Q: What does DFT-r2SCAN give for an O_N center in hexagonal InN?
A: The minimum O–In interatomic distance in charge state +1 is 2.23 angstrom and the off-center displacement of O (charge state +1) is 0.01 angstrom.

Task: estimate the r2SCAN+rVV10 result for an O_P center in ordered InAs0.25P0.75 in P-43m (ordered alloy).
Answer: minimum O–In interatomic distance in charge state -1 2.15 angstrom and off-center displacement of O (charge state -1) 0.56 angstrom